DFT results

At the r2SCAN level, an O atom (neighbours Ga at 1.80 Å (which has 4 O), Zn at 1.91 Å (4 O), Zn at 1.91 Å (4 O); 3.32 Å from the defect) at an O vacancy (charge +2; the missing O was bonded to 1 Ga and 2 Zn; nearest metals Zn at 2.5 Å, Zn at 2.5 Å, Ga at 2.8 Å, Ga at 3.1 Å and Ga at 3.4 Å) in amorphous Ga-Zn-O with Ga:Zn = 1:1 (remark: such values missed their lab check; a learned potential made the glass; includes a lasting rearrangement of the glass) shows a ¹⁷O quadrupole coupling C_Q (eQV_zz/h) of 5.02 MHz and an electric field gradient asymmetry parameter of 0.52.
At the r2SCAN level, an O atom (of a hydroxyl; neighbours Zn at 2.07 Å (which has 5 O), Zn at 2.17 Å (4 O), In at 2.21 Å (5 O); H at 0.982 Å; 0.98 Å from the defect) at interstitial H (charge -1; as a hydroxyl; nearest metals In at 2.4 Å, In at 2.5 Å, Zn at 2.6 Å, Zn at 2.8 Å and In at 3.0 Å) in amorphous In-Zn oxide (In:Zn = 1:3) (remark: such values missed their lab check; a learned potential made the glass; it may ionize in a larger cell; metals trap two of the electrons, and in HSE06 such forms are almost never as stable as charge +1) shows a ¹⁷O quadrupole coupling C_Q (eQV_zz/h) of -5.97 MHz and an electric field gradient asymmetry parameter of 0.60.
According to r2SCAN, an O atom (bonded to 3 Ga; 2.94 Å from the defect) at an O vacancy holding two H (charge 0; as two H on metals; the missing O was bonded to 3 Ga; nearest metals Ga at 1.7 Å, Ga at 2.1 Å, Ga at 2.9 Å, Ga at 3.2 Å and Ga at 3.5 Å) in glassy Ga2O3 (remark: such values missed their lab check; a learned potential made the glass) has a ¹⁷O quadrupole coupling C_Q (eQV_zz/h) of 5.17 MHz and an electric field gradient asymmetry parameter of 0.37.
According to r2SCAN, an O atom (bonded to 4 Zn; 3.18 Å from the defect) at an O vacancy with one H 2.7 Å away (charge -1; as H on metal; the missing O was bonded to 4 Zn; the metals nearest to the vacant site are Zn at 1.6 Å, Zn at 1.7 Å, Zn at 1.7 Å, Zn at 2.8 Å and Zn at 3.1 Å) in amorphous In-Zn-O with In:Zn = 1:5 (remark: such values missed their lab check; a learned potential made the glass; metals trap two of the electrons, and in HSE06 such forms are almost never as stable as charge +1) has a ¹⁷O quadrupole coupling C_Q (eQV_zz/h) of 3.36 MHz and an electric field gradient asymmetry parameter of 0.78.
According to r2SCAN, an O atom (bonded to 1 In, 1 Ga and 1 Zn; 3.62 Å from the defect) at an O vacancy holding one H (charge -1; as H on metal; the missing O was bonded to 1 In, 2 Ga and 1 Zn; nearest metals Zn at 1.6 Å, Ga at 2.0 Å, Ga at 2.1 Å, In at 2.5 Å and Ga at 2.9 Å) in amorphous multicomponent oxide with In, Ga and Zn cations in a mole ratio of 2:3:1 (remark: such values missed their lab check; a learned potential made the glass; it may ionize in a larger cell; metals trap two of the electrons, and in HSE06 such forms are almost never as stable as charge +1) has a ¹⁷O quadrupole coupling C_Q (eQV_zz/h) of 4.01 MHz and an electric field gradient asymmetry parameter of 0.21.
At the HSE06 on r²SCAN geometries level, an O atom (bonded to 2 Ga; to 2 Ga and 1 Zn without the defect; 3.12 Å from the defect) at interstitial H (charge -1; as a hydroxyl; nearest metals Ga at 2.4 Å, Zn at 2.6 Å, Zn at 2.7 Å, Zn at 2.8 Å and Zn at 2.8 Å) in amorphous Ga-Zn-O with Ga:Zn = 1:5 (remark: such values missed their lab check; a learned potential made the glass; metals trap two of the electrons, and in HSE06 such forms are almost never as stable as charge +1; includes a lasting rearrangement of the glass; the sign means little, as η is near 1) shows a ¹⁷O quadrupole coupling C_Q (eQV_zz/h) of -5.44 MHz.
At the r2SCAN level, an O atom (bonded to 4 In; 3.00 Å from the defect) at an O vacancy holding one H (charge +1; as H on metal; the missing O was bonded to 3 In and 1 Zn; nearest metals In at 1.9 Å, In at 2.3 Å, In at 2.3 Å, Zn at 2.7 Å and In at 3.3 Å) in amorphous In-Zn oxide (In:Zn = 2:1) (remark: such values missed their lab check; a learned potential made the glass) shows a ¹⁷O quadrupole coupling C_Q (eQV_zz/h) of 2.46 MHz and an electric field gradient asymmetry parameter of 0.64.
According to r2SCAN, an O atom (bonded to 2 In and 1 Ga; 2.65 Å from the defect) at interstitial H (charge -1; as H on metal; nearest metals In at 2.0 Å, In at 2.0 Å, Ga at 3.0 Å, Ga at 3.2 Å and In at 3.5 Å) in amorphous In-Ga-O with In:Ga = 2:1 (remark: such values missed their lab check; a learned potential made the glass; usually not the lowest form at this charge; includes a lasting rearrangement of the glass) has a ¹⁷O quadrupole coupling C_Q (eQV_zz/h) of 5.42 MHz and an electric field gradient asymmetry parameter of 0.08.
According to LAK on r²SCAN geometries, an O atom (bonded to 1 In and 2 Ga at 1.79 to 2.34 Å) in amorphous In-Ga-O with In:Ga = 1:5 (pristine, quenched model 8) (remark: such values missed their lab check; a learned potential made the glass) has a ¹⁷O quadrupole coupling C_Q (eQV_zz/h) of 5.13 MHz.
According to LAK on r²SCAN geometries, an O atom (bonded to 1 In, 2 Ga and 1 Zn; 3.93 Å from the defect) at interstitial H (charge -1; as H on metal; nearest metals Ga at 1.6 Å, Zn at 1.8 Å, Ga at 3.1 Å, In at 3.2 Å and Ga at 3.3 Å) in amorphous multicomponent oxide with In, Ga and Zn cations in a mole ratio of 1:3:2 (remark: such values missed their lab check; a learned potential made the glass; usually not the lowest form at this charge; the sign means little, as η is near 1) has a ¹⁷O quadrupole coupling C_Q (eQV_zz/h) of -3.04 MHz.
According to r2SCAN, an O atom (bonded to 2 Ga and 1 Zn; 3.83 Å from the defect) at interstitial H (charge -1; as a hydroxyl; nearest metals Ga at 2.4 Å, Ga at 2.6 Å, Ga at 2.9 Å, Zn at 3.0 Å and Ga at 3.1 Å) in amorphous Ga-Zn-O with Ga:Zn = 2:1 (remark: such values missed their lab check; a learned potential made the glass; metals trap two of the electrons) has a ¹⁷O quadrupole coupling C_Q (eQV_zz/h) of 5.55 MHz and an electric field gradient asymmetry parameter of 0.60.
At the r2SCAN level, an O atom (bonded to 2 In, 1 Ga and 1 Zn; to 2 In and 1 Ga without the defect; 2.63 Å from the defect) at an O vacancy holding two H (charge 0; as two H on metals; the missing O was bonded to 2 In and 2 Zn; nearest metals In at 2.0 Å, Zn at 2.0 Å, Zn at 2.2 Å, In at 2.7 Å and Ga at 3.3 Å) in amorphous InGaZnO4 (cooled at 3 K/ps) (remark: such values missed their lab check; a learned potential made the glass) shows a ¹⁷O quadrupole coupling C_Q (eQV_zz/h) of 3.58 MHz and an electric field gradient asymmetry parameter of 0.46.
According to LAK on r²SCAN geometries, an O atom (bonded to 2 Ga and 1 Zn; 3.45 Å from the defect) at an O vacancy (charge +2; the missing O was bonded to 1 Ga and 3 Zn; nearest metals Zn at 2.3 Å, Zn at 2.4 Å, Zn at 2.7 Å, Ga at 3.0 Å and Ga at 3.5 Å) in amorphous Ga-Zn oxide (Ga:Zn = 1:2) (remark: such values missed their lab check; a learned potential made the glass) has a ¹⁷O quadrupole coupling C_Q (eQV_zz/h) of 5.16 MHz.
At the HSE06 on r²SCAN geometries level, an O atom (bonded to 2 In, 1 Ga and 1 Zn; 2.91 Å from the defect) at an O vacancy (charge 0; the missing O was bonded to 1 Ga and 3 Zn; nearest metals Ga at 1.4 Å, Zn at 1.7 Å, Zn at 1.7 Å, Zn at 2.3 Å and Zn at 3.3 Å) in amorphous multicomponent oxide with In, Ga and Zn cations in a mole ratio of 1:1:2 (remark: such values missed their lab check; a learned potential made the glass) shows a ¹⁷O quadrupole coupling C_Q (eQV_zz/h) of 2.51 MHz.
At the LAK on r²SCAN geometries level, an O atom (bonded to 2 In and 3 Zn; 3.57 Å from the defect) at interstitial H (charge -1; as a hydroxyl; nearest metals Zn at 2.4 Å, Zn at 2.4 Å, Zn at 2.4 Å, Zn at 2.4 Å and In at 2.5 Å) in amorphous In-Zn-O with In:Zn = 1:2 (remark: such values missed their lab check; a learned potential made the glass; it may ionize in a larger cell; metals trap two of the electrons, and in HSE06 such forms are almost never as stable as charge +1) shows a ¹⁷O quadrupole coupling C_Q (eQV_zz/h) of 2.68 MHz.
According to LAK on r²SCAN geometries, an O atom (bonded to 3 In and 1 Ga; 3.65 Å from the defect) at an O vacancy with one H 3.2 Å away (charge -1; as H on metal; the missing O was bonded to 1 In and 2 Ga; the metals nearest to the vacant site are In at 1.7 Å, Ga at 1.7 Å, Ga at 2.2 Å, Ga at 2.6 Å and Ga at 3.5 Å) in amorphous In-Ga-O with In:Ga = 1:1 (remark: such values missed their lab check; a learned potential made the glass; metals trap two of the electrons, and in HSE06 such forms are almost never as stable as charge +1; includes a lasting rearrangement of the glass) has a ¹⁷O quadrupole coupling C_Q (eQV_zz/h) of 2.62 MHz.
According to LAK on r²SCAN geometries, an O atom (bonded to 3 In and 1 Zn; 3.70 Å from the defect) at an O vacancy with one H 2.7 Å away (charge -1; as H on metal; the missing O was bonded to 1 In, 1 Ga and 1 Zn; the metals nearest to the vacant site are Zn at 1.8 Å, In at 1.8 Å, In at 2.8 Å, In at 2.9 Å and Ga at 3.1 Å) in amorphous multicomponent oxide with In, Ga and Zn cations in a mole ratio of 4:2:3 (remark: such values missed their lab check; a learned potential made the glass; metals trap two of the electrons, and in HSE06 such forms are almost never as stable as charge +1) has a ¹⁷O quadrupole coupling C_Q (eQV_zz/h) of 2.06 MHz.
According to r2SCAN, an O atom (bonded to 1 In, 1 Ga and 2 Zn; 2.93 Å from the defect) at an O vacancy holding one H (charge -1; as H on metal; the missing O was bonded to 1 In, 1 Ga and 2 Zn; nearest metals Ga at 1.9 Å, Zn at 2.1 Å, In at 2.4 Å, Zn at 2.6 Å and In at 3.3 Å) in amorphous multicomponent oxide with In, Ga and Zn cations in a mole ratio of 1:1:4 (remark: such values missed their lab check; a learned potential made the glass; it may ionize in a larger cell; metals trap two of the electrons, and in HSE06 such forms are almost never as stable as charge +1) has a ¹⁷O quadrupole coupling C_Q (eQV_zz/h) of -2.51 MHz and an electric field gradient asymmetry parameter of 0.60.
At the LAK on r²SCAN geometries level, an O atom (bonded to 1 In and 2 Ga; 2.97 Å from the defect) at an O vacancy holding two H (charge 0; as two H on metals; the missing O was bonded to 2 In and 1 Ga; nearest metals Ga at 1.9 Å, Ga at 2.7 Å, In at 2.9 Å, Ga at 3.2 Å and In at 3.3 Å) in amorphous In-Ga oxide (In:Ga = 1:2) (remark: such values missed their lab check; a learned potential made the glass) shows a ¹⁷O quadrupole coupling C_Q (eQV_zz/h) of 3.82 MHz.
At the LAK on r²SCAN geometries level, an O atom (bonded to 3 Ga at 1.87 to 2.06 Å) in amorphous Ga-Zn-O with Ga:Zn = 5:1 (pristine, quenched model 3) (remark: such values missed their lab check; a learned potential made the glass) shows a ¹⁷O quadrupole coupling C_Q (eQV_zz/h) of 4.71 MHz.
At the r2SCAN level, an O atom (bonded to 1 In and 2 Ga; 3.10 Å from the defect) at an O vacancy (charge 0; the missing O was bonded to 2 Ga and 1 Zn; nearest metals Ga at 1.3 Å, Zn at 1.9 Å, Ga at 2.7 Å, Zn at 2.8 Å and In at 3.4 Å) in amorphous multicomponent oxide with In, Ga and Zn cations in a mole ratio of 2:1:2 (remark: such values missed their lab check; a learned potential made the glass; includes a lasting rearrangement of the glass) shows a ¹⁷O quadrupole coupling C_Q (eQV_zz/h) of 5.55 MHz and an electric field gradient asymmetry parameter of 0.29.
At the HSE06 on r²SCAN geometries level, an O atom (bonded to 2 In and 2 Zn; 2.86 Å from the defect) at an O vacancy (charge +2; the missing O was bonded to 2 In and 1 Zn; nearest metals Zn at 2.4 Å, Zn at 2.6 Å, In at 2.7 Å, In at 3.0 Å and In at 3.1 Å) in amorphous In-Ga-Zn oxide (In:Ga:Zn = 2:1:3) (remark: such values missed their lab check; a learned potential made the glass) shows a ¹⁷O quadrupole coupling C_Q (eQV_zz/h) of 3.60 MHz.
At the HSE06 on r²SCAN geometries level, an O atom (bonded to 2 In and 1 Ga; 2.87 Å from the defect) at an O vacancy holding one H (charge +1; as H on metal; the missing O was bonded to 2 Ga and 1 Zn; nearest metals Ga at 1.8 Å, Zn at 1.9 Å, Ga at 2.8 Å, Ga at 3.2 Å and In at 3.5 Å) in amorphous multicomponent oxide with In, Ga and Zn cations in a mole ratio of 10:1:1 (remark: such values missed their lab check; a learned potential made the glass) shows a ¹⁷O quadrupole coupling C_Q (eQV_zz/h) of 5.00 MHz.
At the HSE06 on r²SCAN geometries level, an O atom (neighbours Ga at 1.85 Å (which has 4 O), Zn at 2.01 Å (3 O), Zn at 2.07 Å (5 O), Ga at 2.13 Å (5 O); 2.76 Å from the defect) at an O vacancy (charge 0; the missing O was bonded to 1 Ga and 3 Zn; nearest metals Zn at 1.7 Å, Zn at 1.7 Å, Zn at 1.9 Å, Ga at 2.1 Å and Ga at 3.3 Å) in amorphous multicomponent oxide with In, Ga and Zn cations in a mole ratio of 1:3:6 (remark: such values missed their lab check; a learned potential made the glass) shows a ¹⁷O quadrupole coupling C_Q (eQV_zz/h) of -2.90 MHz and an electric field gradient asymmetry parameter of 0.43.